Calculated properties

HSE06 ΔSCF gives an O atom (bonded to 3 Al at 1.76 to 1.83 Å; 2.5 Å from the defect's centre; 3.8 Å into the amorphous Al2O3 from the other interface) at an O vacancy (charge +2; 5.1 Å into the amorphous Al2O3 from the interface) in a stack of a-HfO2 on a-Al2O3 (remark: atoms' shifts narrowly missed their lab check; one small model of the interface; includes a wider rearrangement of the stack) a core-level O 1s binding-energy shift (relative to the same atom without the defect) of 0.60 eV. LAK ΔSCF on r²SCAN geometries gives an O atom (neighbours Ga at 1.95 Å (which has 5 O), In at 2.13 Å (6 O), In at 2.16 Å (6 O), In at 2.22 Å (6 O)) in non-crystalline In-Ga oxide of metal composition In:Ga = 2:1 (pristine structure from quench run 7) (remark: not checked against measurements; a learned potential made the glass) a core-level O 1s binding-energy shift (relative to its element's mean in the defect-free film) of 0.17 eV. PBEsol ΔSCF on HSE06 geometries gives an O atom (bonded to 1 Al at 1.82 Å and 2 Zr at 2.09 to 2.11 Å; 2.4 Å from the defect's centre; at the interface) at an O vacancy (charge +1; spin moment 1 μB; 1.8 Å into the amorphous ZrO2 from the interface) in a stack of a-ZrO2 on a-Al2O3 (remark: atoms' shifts narrowly missed their lab check; one small model of the interface; the mean of any spin-split line) a core-level O 1s binding-energy shift (relative to the mean line inside the amorphous ZrO2 without the defect) of 0.70 eV. LAK ΔSCF on r²SCAN geometries gives an O atom (neighbours Ga at 1.91 Å (which has 4 O), Zn at 2.05 Å (4 O), In at 2.27 Å (5 O), In at 2.32 Å (5 O); 2.73 Å from the defect) at an O vacancy (charge 0; the missing O was bonded to 3 In; nearest metals In at 1.7 Å, In at 1.9 Å, In at 2.0 Å, In at 3.6 Å and Zn at 3.7 Å) in amorphous In-Ga-Zn oxide (In:Ga:Zn = 3:1:1) (remark: not checked against measurements; a learned potential made the glass) a core-level O 1s binding-energy shift (relative to its element's mean in the defect-free film) of 0.19 eV. HSE06 ΔSCF on r²SCAN+rVV10 geometries gives an O atom (in C9H21O3Ti; bonded to C and Ti, and to Hf of the surface) of the adsorbed product of the step O-H* + Ti(OiPr)4 → O-Ti(OiPr)3* + iPrOH on hydroxylated monoclinic HfO2(-111), with 2.3 terminal OH, 2.3 bridging OH and 2.3 H2O per nm² (coverage 0.76 per nm²) (remark: not checked against measurements; the product may have lower forms) a core-level O 1s binding-energy shift (relative to O bonded to C and Ti in gaseous Ti(OiPr)4) of -0.45 eV. HSE06 ΔSCF gives an added O atom (bonded to 4 Hf at 2.09 to 2.29 Å; 1.8 Å into the amorphous HfO2 from the interface) at interstitial O (charge 0; 1.8 Å into the amorphous HfO2 from the interface) in a stack of a-HfO2 on a-SiO2 (remark: atoms' shifts narrowly missed their lab check; one small model of the interface; includes a wider rearrangement of the stack; atoms move off their sites) a core-level O 1s binding-energy shift (relative to the mean line inside the amorphous HfO2 without the defect) of 0.46 eV. r²SCAN ΔSCF on HSE06 geometries gives an O atom (bonded to 1 H at 1.01 Å, 1 Zn at 2.02 Å and 2 In at 2.12 to 2.41 Å; bonded to the added H; 6.6 Å into the amorphous In3GaZn2O8 from the other interface) at Sn on In's site with added H (charge +2; 7.1 Å into the amorphous In3GaZn2O8 from the interface) in a stack of a-Al2O3 on a-In3GaZn2O8 (remark: atoms' shifts narrowly missed their lab check; one small model of the interface) a core-level O 1s binding-energy shift (relative to the mean line inside the amorphous In3GaZn2O8 without the defect) of 1.94 eV. r²SCAN ΔSCF on r²SCAN+rVV10 geometries gives an O atom (in O2; bonded to O, and to Ga of the surface; accepting an H bond from O; one of 2 alike) of reacted H2O2 (split into O2 (on Ga) and 2 × H (on O)) on clean β-Ga2O3(010) slab (0.73 nm⁻² coverage) (remark: not checked against measurements; the surface is metastable, as it has a lower form; other products may be lower; less sure, as electrons probably drifted into a level that the hole pulls down) a core-level O 1s binding-energy shift (relative to O bonded to H and O in gaseous H2O2) of -3.30 eV and a final-state (screening) part of the O 1s shift (relative to O bonded to H and O in gaseous H2O2) of -3.05 eV. PBEsol ΔSCF on r²SCAN geometries predicts that La on Hf's site next to Mg on Hf's site in HfZrO4 (Pc) (polar orthorhombic phase, Hf and Zr in alternate (001) planes, charge -1, atom: O with 1 O at 1.51 Å, 1 Mg at 2.00 Å, 1 Zr at 2.23 Å and 1 La at 2.94 Å, 2.0 Å from the defect) (remark: such values missed their lab check; less sure, as charge may have moved towards the hole) has a core-level O 1s binding-energy shift (relative to the same site in the perfect crystal) of 2.06 eV and a core-level O 1s binding-energy shift (relative to the mean over O's sites in the perfect crystal) of 1.83 eV. HSE06 ΔSCF on HSE06+D3(BJ) geometries gives an O atom (bonded to 2 Al at 1.68 to 1.72 Å with an angle of 116°; 0.0 Å from the defect's centre; 1.5 Å into the amorphous Al2O3 from the interface) at an O dangling bond (backed by two Al) (charge -1; 1.5 Å into the amorphous Al2O3 from the interface) in a stack of amorphous Al2O3 on monolayer WSe2 (remark: atoms' shifts narrowly missed their lab check; one small model of the interface) a core-level O 1s binding-energy shift (relative to the mean line inside the amorphous Al2O3 without the defect) of -1.91 eV. PBEsol ΔSCF on r²SCAN+rVV10 geometries gives a surface O atom (bonded to 5 La; 3.3 Å below the adsorbate-free surface's top heavy atom) beside reacted F2 (split into 2 × F (on La)) on (0001)-oriented hexagonal La2O3 with a hydroxylated surface carrying 10.0 OH sites per nm² (0.83 nm⁻² coverage) (remark: its lab check passed, but had no case like this; one of several forms of this termination; the surface is metastable, as it has a lower form; the substrate's O line converged slowly; other products may be lower; a little less sure, as it converged slowly) a core-level O 1s binding-energy shift (relative to the substrate's own line) of -0.25 eV. LAK ΔSCF on r²SCAN geometries predicts that an O atom (neighbours Ga at 1.87 Å (which has 4 O), Ga at 2.02 Å (3 O), In at 2.10 Å (5 O), In at 2.34 Å (6 O); 2.65 Å from the defect) at an O vacancy holding two H (charge 0; as two H on metals; the missing O was bonded to 2 Ga; nearest metals Ga at 1.7 Å, Ga at 1.9 Å, Ga at 2.6 Å, In at 3.4 Å and In at 3.5 Å) in non-crystalline In-Ga oxide of metal composition In:Ga = 1:2 (remark: not checked against measurements; a learned potential made the glass; includes a lasting rearrangement of the glass) has a core-level O 1s binding-energy shift (relative to its element's mean in the defect-free film) of 0.58 eV.